First-principles data

compound	symmetry	case	functional	remark	result	lab value
BaCaHgF$_6$ (barium calcium mercury fluoride)	Imm2, no. 44	-	SevenNet-l3i5 (machine-learned potential)	-	V/N 16 Å³/atom	-
intermetallic Zr$_2$NbMo$_3$	R-3m, no. 166	-	PET-OMAD-S (machine-learned potential)	-	Voigt–Reuss–Hill shear modulus 38.24 GPa; Hill Young's modulus E$_H$ 106.5 GPa; C11 221.4 GPa; C12 142.2 GPa; C13 134.0 GPa; C33 221.8 GPa	-
strontium difluoride	P-62m, no. 189	-	DD-RSH-CAM+SOC	-	computed band-gap energy 12.9 eV	-
intermetallic Sc$_6$CoNi$_3$Zn$_2$	I4mm, no. 107	-	hybrid DFT (HSE06)	-	computed band-gap energy 0.0 eV	-
intermetallic Mg$_4$AuAl	I422, no. 97	-	DFT (r2SCAN)	-	V/N 20 Å³/atom	-
Sc$_2$SiGeS$_6$	R3, no. 146	-	rVV10	-	C33 39.99 GPa; C44 8.84 GPa; isotropic Poisson ratio (VRH) 0.263	-
Sc$_2$Cu$_2$S$_3$Te	C2, no. 5	-	DFT (r2SCAN)	-	V/N 20 Å³/atom	-
ZnNbF$_6$ (zinc niobium fluoride)	P312, no. 149	-	PET-OMAD-S (machine-learned potential)	-	V/N 13 Å³/atom	-
L10 NiFe	P4/mmm	-	HISS	doubtful: the cell isn't fully relaxed; without LO-TO splitting	maximum zone-center phonon frequency (no LO-TO splitting) 256 cm⁻¹	-
HgCd$_2$S$_2$Se	P1, no. 1	-	PET-OMat-S+D3(BJ) (machine-learned potential)	-	V/N 23 Å³/atom	-
orthorhombic tridymite (silicon(IV) oxide)	C222$_1$, no. 20	-	AM05	-	mean clamped-ion dielectric constant 2.201; isotropically averaged refractive index n(λ → ∞) 1.484	SiO2 (phase not stated): electronic permittivity = 2.3 (from n squared); SiO2 (quartz): refractive index = 1.544 (at 589 nm, single tabulated index)
Mo2Pt2Se7Te	P3m1	on the lattice of Zr2Pt2Se7Te	rVV10	without LO-TO splitting	maximum zone-center phonon frequency (no LO-TO splitting) 207 cm⁻¹	-